Computed values

r2SCAN+rVV10 run on Fe2BrF5 (Cmmm) finished: calculated density = 3.33 g/cc, energy relative to competing phases = 39 meV atom⁻¹, crystal binding energy relative to isolated atoms = 4.25 eV atom⁻¹
PBE run on Li3IrO4 (P-1) finished: calculated density = 6.37 g/cc, crystal binding energy relative to isolated atoms = 4.56 eV atom⁻¹, electronic density of states at the Fermi level N(E_F) = 0.28 per eV per atom
PBE run on Na2TaSbO6 (Fm-3m) finished: calculated density = 5.93 g/cc, energy relative to competing phases = 60 meV atom⁻¹, crystal binding energy relative to isolated atoms = 5.23 eV atom⁻¹
r2SCAN run on YRe2 (Fd-3m) finished: calculated density = 13.72 g/cc, energy relative to competing phases = 26 meV atom⁻¹, crystal binding energy relative to isolated atoms = 6.60 eV atom⁻¹, electronic density of states at the Fermi level N(E_F) = 0.72 per eV per atom
r2SCAN run on KNaC2 (P6_3/mmc) finished: calculated density = 1.75 g/cc, crystal binding energy relative to isolated atoms = 4.15 eV atom⁻¹
r2SCAN+rVV10 run on BiI3 (P-31m) finished: calculated density = 5.69 g/cc, energy relative to competing phases = -142 meV atom⁻¹, crystal binding energy relative to isolated atoms = 2.24 eV atom⁻¹ [observed: BiI3 (R-3): cohesive energy 1.62 eV per atom (heats of formation); BiI3 (hexagonal, R-3): density 5.8 g/cm³ (298 K)]
r2SCAN run on Rb2Zn2W3O12 (R3) finished: calculated density = 5.45 g/cc, energy relative to competing phases = 55 meV atom⁻¹, crystal binding energy relative to isolated atoms = 5.46 eV atom⁻¹
r2SCAN run on Mn4Pt3ThO12 (Im-3) finished: calculated density = 9.62 g/cc, energy relative to competing phases = 113 meV atom⁻¹, crystal binding energy relative to isolated atoms = 5.32 eV atom⁻¹, electronic density of states at the Fermi level N(E_F) = 0.32 per eV per atom
r2SCAN run on CuNi3O4 (Cmmm) finished: calculated density = 6.88 g/cc, energy relative to competing phases = 39 meV atom⁻¹, crystal binding energy relative to isolated atoms = 4.68 eV atom⁻¹
r2SCAN run on K2Si2O5 (Aea2) finished: calculated density = 2.41 g/cc, energy relative to competing phases = 26 meV atom⁻¹, crystal binding energy relative to isolated atoms = 5.51 eV atom⁻¹ [observed: K2Si2O5 (phase not stated): density 2.456 g/cm³ (298 K)]
r2SCAN run on TiFe2Be (Fm-3m) finished: calculated density = 6.30 g/cc, crystal binding energy relative to isolated atoms = 4.45 eV atom⁻¹, electronic density of states at the Fermi level N(E_F) = 0.79 per eV per atom
r2SCAN+rVV10 run on CsCuNpTe3 (Cmcm) finished: calculated density = 6.55 g/cc, energy relative to competing phases = -40 meV atom⁻¹, crystal binding energy relative to isolated atoms = 3.91 eV atom⁻¹
r2SCAN run on TaCoC (Pnma) finished: calculated density = 13.64 g/cc, energy relative to competing phases = 301 meV atom⁻¹, crystal binding energy relative to isolated atoms = 6.92 eV atom⁻¹, electronic density of states at the Fermi level N(E_F) = 0.17 per eV per atom
r2SCAN run on Fe3Sn (Pm-3m) finished: calculated density = 8.49 g/cc, energy relative to competing phases = 92 meV atom⁻¹, crystal binding energy relative to isolated atoms = 4.22 eV atom⁻¹, electronic density of states at the Fermi level N(E_F) = 0.39 per eV per atom
r2SCAN run on Th2WN3 (Immm) finished: calculated density = 12.63 g/cc, energy relative to competing phases = 145 meV atom⁻¹, crystal binding energy relative to isolated atoms = 7.10 eV atom⁻¹, electronic density of states at the Fermi level N(E_F) = 0.34 per eV per atom
r2SCAN+U run on K3NaVBr6 (R-3m) finished: calculated density = 2.98 g/cc, energy relative to competing phases = 41 meV atom⁻¹
r2SCAN run on NaCuF3 (C2/c) finished: calculated density = 4.02 g/cc, energy relative to competing phases = 15 meV atom⁻¹, crystal binding energy relative to isolated atoms = 3.82 eV atom⁻¹
r2SCAN run on LaFeO4 (I41/amd) finished: calculated density = 4.78 g/cc, crystal binding energy relative to isolated atoms = 5.61 eV atom⁻¹
r2SCAN+rVV10 run on CsTaN2 (I-42d) finished: calculated density = 6.78 g/cc, energy relative to competing phases = -256 meV atom⁻¹, crystal binding energy relative to isolated atoms = 5.85 eV atom⁻¹
r2SCAN run on NaCu2Ti2Te4 (R3m), no spin finished: calculated density = 6.02 g/cc, crystal binding energy relative to isolated atoms = 3.50 eV atom⁻¹, electronic density of states at the Fermi level N(E_F) = 0.75 per eV per atom
r2SCAN+U run on Pb2VTcO6 (P4/mbm) finished: calculated density = 8.97 g/cc, energy relative to competing phases = 42 meV atom⁻¹
r2SCAN+rVV10 run on RbAc2CuSe4 (Cmcm) finished: calculated density = 6.10 g/cc, energy relative to competing phases = 32 meV atom⁻¹, crystal binding energy relative to isolated atoms = 4.74 eV atom⁻¹
r2SCAN+D4 run on S2O3F4 (R3) finished: calculated density = 2.30 g/cc, energy relative to competing phases = 106 meV atom⁻¹
r2SCAN run on NaTlF2 (P4/mmm) finished: calculated density = 6.17 g/cc, energy relative to competing phases = 140 meV atom⁻¹, crystal binding energy relative to isolated atoms = 3.51 eV atom⁻¹
r2SCAN run on AgLuTe2 (P3m1) finished: calculated density = 7.22 g/cc, energy relative to competing phases = 25 meV atom⁻¹, crystal binding energy relative to isolated atoms = 3.92 eV atom⁻¹ [observed: density 8.06 g/cm³ (trigonal, CuScS2 type, X-ray)]
PBE run on HoVB4 (P6/mmm) finished: calculated density = 7.46 g/cc, energy relative to competing phases = 30 meV atom⁻¹, electronic density of states at the Fermi level N(E_F) = 0.22 per eV per atom
PBE run on Li3U3P4 (I-43d) finished: calculated density = 8.32 g/cc, crystal binding energy relative to isolated atoms = 4.15 eV atom⁻¹, electronic density of states at the Fermi level N(E_F) = 1.77 per eV per atom
r2SCAN+rVV10 run on CoF2 (Fm-3m) finished: calculated density = 5.33 g/cc, energy relative to competing phases = 23 meV atom⁻¹, crystal binding energy relative to isolated atoms = 4.49 eV atom⁻¹ [observed: CoF2 (P42/mnm): density 4.46 g/cm³ (298 K), cohesive energy 4.37 eV per atom (heats of formation)]
r2SCAN run on La2ZnAs4 (P-4m2) finished: calculated density = 6.36 g/cc, energy relative to competing phases = 63 meV atom⁻¹, crystal binding energy relative to isolated atoms = 4.06 eV atom⁻¹, electronic density of states at the Fermi level N(E_F) = 0.26 per eV per atom
r2SCAN+D4 run on Si2Te3I2 (C2/m) finished: calculated density = 4.20 g/cc, energy relative to competing phases = 44 meV atom⁻¹
rev-vdW-DF2 run on Tl3BO3 (P-62m) finished: calculated density = 6.23 g/cc, energy relative to competing phases = 215 meV atom⁻¹
r2SCAN run on ScNbN2 (P63/mmc) finished: calculated density = 6.38 g/cc, energy relative to competing phases = -107 meV atom⁻¹, crystal binding energy relative to isolated atoms = 6.88 eV atom⁻¹